## tristrontium tungstate (Sr3WO6) (space group No. 148)
r2SCAN + spin-orbit coupling results
spin splitting of the valence band: 0.00 meV
α (VB spin splitting): 0.00 eV Å
CB spin splitting: 0.00 meV
spin-splitting strength α in the conduction band: 0.00 eV Å

## scheelite-type YVO4 (space group I41/a)
r2SCAN meta-GGA results
r2SCAN E_g w/o SOC: 3.17 eV
experimental value: YVO4 (I41/amd): band gap 3.8 eV

## SrAu2Al4 (space group Pnma)
r2SCAN meta-GGA results
minimum gold–aluminum bond distance d_min: 2.52 Å
minimum strontium–aluminum bond distance d_min: 3.35 Å

## PuFr2Br6 (space group No. 225)
r2SCAN+U results
minimum plutonium–bromine bond distance d_min: 2.76 Å
minimum francium–bromine bond distance d_min: 3.99 Å